diamond cubic Si (space group Fd-3m), Au on Si's site next to interstitial F, charge -1, spin 1/2, about Cs symmetry, nucleus: F with 1 Si at 1.63 Å, part of the defect, 2.67 Å from the atom with the most spin | r2SCAN on HSE06 geometries (remark: sensitive to the k-mesh) | net spin on the atom (in its Voronoi cell): 0.013 electrons
monoclinic HfO2 (space group P21/c), interstitial Co, charge +1, spin 1, about Ci symmetry, nucleus: Hf with 7 O at 2.08 to 2.26 Å and 1 Co at 2.48 Å, 2.48 Å from the atom with the most spin, mean of 2 alike | PBEsol on HSE06 geometries | net spin on the atom (in its Voronoi cell): -0.023 electrons
4H-SiC (space group P63mc), B on C's site next to interstitial O, 4H polytype, charge +2, spin 1/2, on the quasi-cubic site of C, about Cs symmetry, nucleus: Si with 4 C at 1.88 to 1.90 Å, 2.91 Å from the atom with the most spin | PBEsol on HSE06 geometries | net spin on the atom (in its Voronoi cell): 0.008 electrons